Formula	Space group	Functional	Atomic volume [Å^3/atom]
palladium nickel boride PdNi₂B	Cmcm	PET-OMat-S (machine-learned potential)	11
ordered Cs₀.₅Rb₀.₅CdAs	P4mm	r2SCAN meta-GGA	31
Y6CoBi2	P-62m	GGA-PBEsol	27
Sr-Ca compound Sr₃Ca₄	I4/mmm	r2SCAN meta-GGA	49